| formula | symmetry | system | measured | method | remark | heat of formation [eV atom⁻¹] |
|---|---|---|---|---|---|---|
| Cl6 Cs1 In2 K1 | R3 | - | - | WC | - | -1.47 |
| Br1 O1 P1 | P4/nmm | - | - | SevenNet-0+D3(BJ) (machine-learned potential) | - | -0.62 |
| LaYO2H2 | P-4m2 | 1 + 1 superlattice | - | LDA | - | -2.47 |
| S1 Sr3 Te2 | I4/mmm | - | - | PET-OMat-S (machine-learned potential) | - | -1.83 |
| Al2 As1 Ga2 Sb3 | P3m1 | - | - | r²SCAN | - | -0.27 |
| Be1 Cd3 Se1 Te3 | R3m | - | - | r²SCAN | - | -0.55 |
| As1 Cu1 Rh1 | F-43m | - | - | vdW-DF2 | doubtful: it includes the strain energy of another functional's geometry | 0.27 |
| Ge3 Ni2 O8 | C2/m | - | - | r2SCAN+rVV10 | - | -1.62 |
| Ge5 Sn1 | Imm2 | - | - | SevenNet-0 (machine-learned potential) | - | 0.02 |
| Be1 Mg1 Se4 Zn2 | R3m | - | - | r²SCAN | - | -0.97 |
| Ag1 Sc1 Te2 | P-421m | - | - | LDA | - | -0.77 |
| As2 Ga3 In3 Sb4 | Pmm2 | - | - | LDA | doubtful: it includes the strain energy of another functional's geometry | -0.12 |
| Cu2 Ga1 | P-3m1 | - | - | GGA-PBEsol | - | -0.10 |
| Au1 Mg1 Zn2 | P4/mmm | - | - | r²SCAN | - | -0.25 |
| Ag1 Al2 Au2 Mg1 | P-3m1 | - | - | SevenNet-l3i5 (machine-learned potential) | - | -0.39 |
| BaN2 | C2/c | - | formation enthalpy -41 kcal/mol (298 K) | BLYP | - | -0.54 |
| Cu3PSe4 | P-43m | - | - | HSE06 | doubtful: it includes the strain energy of another functional's geometry | -0.21 |
| Rh1 Ru1 Si2 Sr1 | I-4m2 | - | - | PET-OMat-S (machine-learned potential) | - | -0.80 |
| SnGe3Si8 | P3m1 | - | - | LDA | - | 0.06 |
| Ba1 F6 Pb2 | Immm | - | - | OFR2 | doubtful: it includes the strain energy of another functional's geometry | -2.87 |
| K4AuCl3 | Pm-3m | - | - | r²SCAN | - | -1.71 |
| Fe5 Si1 | Cmmm | - | - | r²SCAN | - | -0.13 |
| Cl4 Cu1 Ga1 | I-4 | - | - | BEEF-vdW | - | -1.05 |
| F5 Ga1 Na2 | P4/mmm | - | - | PET-MAD-S 1.6 (machine-learned potential) | - | -2.88 |